At the r2SCAN level, substitutional arsenic on the sulfur site (As_{S}) (site 3 of 4) in rhombohedral Mg1 S4 Te1 Zn4 in R3m (1 in 16) (remark: doubtful) shows a net spin magnetization integrated over the cell of 0.344 Bohr magnetons and a maximum site-projected spin moment of 0.036 Bohr magnetons.

According to MACE-MPA-0 (machine-learned potential), trigonal Hf1 N3 Nb1 Ti1 in P3m1 has a formation enthalpy of -1.53 eV atom⁻¹.

At the r2SCAN level, substitutional phosphorus on the nitrogen site (P_{N}) in tetragonal N1 W1 Zr1 in P4/nmm (1 in 8) shows a ΔE_sub of 1.83 eV.

At the HSE06 level, Br substituting for F in elpasolite-type K2LiFeF6 in Fm-3m (1 in 24) shows a theoretical largest energy gap near the Fermi level of 4.227 eV, a theoretical energy gap between occupied and unoccupied states of 4.227 eV, a net spin magnetization integrated over the cell of 20 Bohr magnetons and a maximum site-projected spin moment of 4.260 Bohr magnetons.

At the r²SCAN-L level, L12 VPd3 (remark: not the ground state; doubtful: it includes the strain energy of another functional's geometry) shows a formation enthalpy of -0.19 eV atom⁻¹.

At the PBEsol+D3(BJ) level, a neutral fluorine vacancy defect (Vac_{F}) in tetragonal F1 Li1 in I4/mmm (under -1.6% of biaxial strain in the (001) plane, 32-atom cell) shows a net spin magnetization integrated over the cell of 1 Bohr magnetons and a maximum site-projected spin moment of 0.018 Bohr magnetons.

At the PET-MAD-S 1.6 (machine-learned potential) level, monoclinic Ag1 Au1 S8 V4 in Cm shows a cell volume per atom of 19.2 Å³/atom.

At the PBEsol level, a (010) thin film of C2 La2 O1 (about 9 Å thick (on the ordered crystal's own axes)) shows an a of 6.675 Å, a b-axis lattice constant of 13.10 Å, a nearest-neighbor distance averaged over all atoms of 1.974 Å and a vertical height h between the lowest and highest atoms of 7.059 Å.

According to LDA, substitutional sulfur on the oxygen site (S_{O}) in monoclinic Ba1 Br2 H4 O2 in C2/c (1 in 16) (remark: doubtful: it includes the strain energy of another functional's geometry) has a ΔE_sub of 3.69 eV.

According to HSE06, tetragonal Ag3 Au12 Pd1 in P4/mmm has a near-Fermi-level density of states (DOS, window half-width ≈ 0.4 eV) of 0.253 states/eV per atom.

According to r²SCAN+SOC, an orthorhombic Ti1 V5 W6(0 0 1) slab in Immm (13.0 Å film) has a near-Fermi-level density of states (DOS, window half-width ≈ 0.2 eV) of 0.993 states/eV per atom.

At the HSE06 level, the (100) surface of MgIrP in Pnma (12.7 Å film) (remark: doubtful: it includes the strain energy of another functional's geometry) shows a surface energy σ of 1.36 J m-2.

According to PBEsol, substitutional europium on the lanthanum site (Eu_{La}) in delafossite LaCuO2 (25% Eu) has a net spin magnetization integrated over the cell of 6 Bohr magnetons and a maximum site-projected spin moment of 6.179 Bohr magnetons.

At the PBEsol level, substitutional fluorine on the oxygen site (F_{O}) in rhombohedral Ca1 Cr1 La2 O6 in R-3 (1 in 18) shows a near-Fermi-level density of states (DOS, window half-width ≈ 0.4 eV) of 0.335 states/eV per atom, a spin polarization near EF of 100 %, a net spin magnetization integrated over the cell of 7 Bohr magnetons and a maximum site-projected spin moment of 2.003 Bohr magnetons.

According to rev-vdW-DF2, substitutional tungsten on the tin site (W_{Sn}) in 1T-SnSe2 in P-3m1 (1 in 9) has a ΔE_sub of 0.64 eV.

According to PBEsol, substitutional tantalum on the zirconium site (Ta_{Zr}) in trigonal O6 Sr1 Te1 Zr1 in P312 (1 in 6) (remark: doubtful: the moment doesn't fit the electron count, so bands are partly filled on this k-mesh) has a theoretical largest energy gap near the Fermi level of 2.397 eV and a theoretical energy gap between occupied and unoccupied states of 0.000 eV.